Simulation summary

Calculations on tetragonal CdLi2Se4Sn [I-42m, No. 121] with r2SCAN meta-GGA yield a crystallographic density Dx of 4.456 g/cm^3, an average nearest-neighbor distance ⟨dNN⟩ of 2.553 Å, a lattice parameter a of 5.927 Å, a unit-cell parameter c of 11.90 Å and a Li-site bond length averaged over the 4 nearest neighbours of 2.535 Å. Experimentally, CdLi2Se4Sn (orthorhombic) has a density of 4.511 g/cm³ (calculated from X-ray cell).
Calculations on rhombohedral GeSc2Se [R-3m, No. 166] with r2SCAN meta-GGA yield a crystallographic density Dx of 4.797 g/cm^3, an average nearest-neighbor distance ⟨dNN⟩ of 2.730 Å, a lattice parameter a of 3.874 Å, a unit-cell parameter c of 19.30 Å and a Se-site bond length averaged over the 6 nearest neighbours of 2.808 Å.
With r2SCAN meta-GGA, we obtain for L12 Fe3Ge (biaxially strained by +1.6% in the (001) plane) a crystallographic density Dx of 8.016 g/cm^3, an average nearest-neighbor distance ⟨dNN⟩ of 2.585 Å, a shortest Fe–neighbor distance in the first coordination shell of 2.585 Å, a maximum distance from Fe to its first-shell neighbors of 2.634 Å and a lattice strain perpendicular to the (001) planes of -2.171 %.
With GGA-PBEsol, we obtain for SbInS3 [P21/m] a crystallographic density Dx of 4.576 g/cm^3, an average nearest-neighbor distance ⟨dNN⟩ of 2.609 Å, a lattice parameter a of 6.596 Å, a unit cell dimension b of 3.824 Å, a unit-cell parameter c of 9.576 Å and a cell angle beta (conventional cell) of 90.91 °.
Calculations on rhombohedral AgHSZn [R-3m, No. 166] with r2SCAN meta-GGA yield a crystallographic density Dx of 5.537 g/cm^3, an average nearest-neighbor distance ⟨dNN⟩ of 2.046 Å, a lattice parameter a of 3.651 Å, a unit-cell parameter c of 32.16 Å and an Ag-site bond length averaged over the 6 nearest neighbours of 2.540 Å.
Calculations on tetragonal Au3CuMn2 [P4/mmm, No. 123] with GGA-PBEsol yield a crystallographic density Dx of 14.14 g/cm^3, an average nearest-neighbor distance ⟨dNN⟩ of 2.714 Å, a lattice parameter a of 2.862 Å, a unit-cell parameter c of 10.96 Å and an Au-site bond length averaged over the 12 nearest neighbours of 2.772 Å.
Calculations on tetragonal AgNb2 [I4/mcm, No. 140] with r2SCAN meta-GGA yield a crystallographic density Dx of 8.911 g/cm^3, an average nearest-neighbor distance ⟨dNN⟩ of 2.615 Å, a lattice parameter a of 6.483 Å, a unit-cell parameter c of 5.209 Å and an Ag-site bond length averaged over the 10 nearest neighbours of 2.771 Å.
With GGA-PBEsol, we obtain for trigonal Ge2Pb4SeTe5 [P3m1, No. 156] a crystallographic density Dx of 7.814 g/cm^3, an average nearest-neighbor distance ⟨dNN⟩ of 3.039 Å, a lattice parameter a of 4.371 Å, a unit-cell parameter c of 21.72 Å and a Ge-site bond length averaged over the 6 nearest neighbours of 2.965 Å.
With r2SCAN meta-GGA, we obtain for tetragonal BaY3 [P4/mmm, No. 123] a crystallographic density Dx of 4.356 g/cm^3, an average nearest-neighbor distance ⟨dNN⟩ of 3.601 Å, a lattice parameter a of 3.721 Å, a unit-cell parameter c of 11.12 Å and an Y-site bond length averaged over the 12 nearest neighbours of 3.737 Å.
With r2SCAN meta-GGA, we obtain for tetragonal Al2N4ScY [P4/mmm, No. 123] a crystallographic density Dx of 4.567 g/cm^3, an average nearest-neighbor distance ⟨dNN⟩ of 2.229 Å, a lattice parameter a of 4.460 Å, a unit-cell parameter c of 4.457 Å and an Al-site bond length averaged over the 6 nearest neighbours of 2.229 Å.
With r2SCAN meta-GGA, we obtain for trigonal AlGa4N6Y [P3m1, No. 156] a crystallographic density Dx of 5.421 g/cm^3, an average nearest-neighbor distance ⟨dNN⟩ of 1.958 Å, a lattice parameter a of 3.250 Å, a unit-cell parameter c of 16.04 Å and an Y-site bond length averaged over the 4 nearest neighbours of 2.176 Å.
Calculations on tetragonal Cu4Ir3Pt [P4/mmm, No. 123] with r2SCAN meta-GGA yield a crystallographic density Dx of 16.21 g/cm^3, an average nearest-neighbor distance ⟨dNN⟩ of 2.632 Å, a lattice parameter a of 2.677 Å, a unit-cell parameter c of 14.67 Å and an average Cu-site bond length (first coordination sphere) of 2.760 Å.
With GGA-PBEsol, we obtain for monoclinic AlAs3In2 [Cm, No. 8] a crystallographic density Dx of 6.120 g/cm^3, an average nearest-neighbor distance ⟨dNN⟩ of 2.621 Å, a lattice parameter a of 5.562 Å, a unit cell dimension b of 5.557 Å, a unit-cell parameter c of 8.451 Å and a cell angle beta (conventional cell) of 90.07 °.
Calculations on monoclinic SbScSe3 [P21/m, No. 11] with GGA-PBEsol yield a crystallographic density Dx of 5.057 g/cm^3, an average nearest-neighbor distance ⟨dNN⟩ of 2.677 Å, a lattice parameter a of 6.603 Å, a unit cell dimension b of 3.898 Å, a unit-cell parameter c of 10.58 Å and a cell angle beta (conventional cell) of 103.3 °.
Calculations on tetragonal CdHg4S5 [I-4m2, No. 119] with r2SCAN meta-GGA yield a crystallographic density Dx of 6.859 g/cm^3, an average nearest-neighbor distance ⟨dNN⟩ of 2.564 Å, a lattice parameter a of 4.201 Å, a unit-cell parameter c of 29.50 Å and a Hg-site bond length averaged over the 4 nearest neighbours of 2.571 Å.
With r2SCAN meta-GGA, we obtain for tetragonal Ge4HfNi2Ta [P4mm, No. 99] a crystallographic density Dx of 10.46 g/cm^3, an average nearest-neighbor distance ⟨dNN⟩ of 2.529 Å, a lattice parameter a of 3.719 Å, a unit-cell parameter c of 8.805 Å and a Ta-site bond length averaged over the 12 nearest neighbours of 2.813 Å.